Calculated properties

ωB97M-V//ωB97X-D3(BJ) gives the gas-phase dissociative ionization e⁻ + WFCl3 → WCl3 + F⁺ + 2 e⁻ (remark: not checked against measurements) a thermochemical threshold E_th(0 K) of 22.51 eV.